Formula, System, Method, Remark, O-H stretching mode frequency (harmonic) [cm^-1], O–H bond length [Å], H Bader charge [e]
H interstitial in 1:1:1 (In:Ga:Sn) amorphous In-Ga-Sn oxide, "+1 charge state, OH with O bonded to Sn×2 (2.03/2.17 Å), d(H···O) = 1.97 Å to the next O", DFT-r2SCAN, a learned potential made the glass; this method's wavenumbers just missed their lab check, 3374, 0.985, 0.63